With r2SCAN meta-GGA, we obtain for orthorhombic iridium copper silicide (IrCuSi) (Pnma) a volume of 13.7 Å³ per atom.
Calculations on monoclinic Co₃NiPtCu intermetallic (C2) with r2SCAN meta-GGA yield a net moment of 1.15 μB per atom.
With r²SCAN+D4, we obtain for rhombohedral ClOY (R3̄m) a net moment of 0.00 μB per atom.
Calculations on tetragonal Ba₃MgN₂O (P4/mmm) with HSE06 hybrid DFT yield a calculated least direct gap of 0.91 eV.
With r2SCAN meta-GGA, we obtain for hexagonal HfIrBe intermetallic (P6₃/mmc) a volume of 14.8 Å³ per atom.
With DFT (PBE), we obtain for tetragonal potassium strontium manganese antimonide (KSrMn₂Sb₄) (P4mm) an energy of formation of -0.34 eV per atom.
With r²SCAN+D4, we obtain for rhombohedral lanthanum actinium molybdenum nitride (LaAcMo₂N₆) (R3) an energy of formation of -1.16 eV per atom.
Calculations on hexagonal B₄GaNO₆ (P6₃mc) with r2SCAN meta-GGA yield a calculated band gap of 6.40 eV.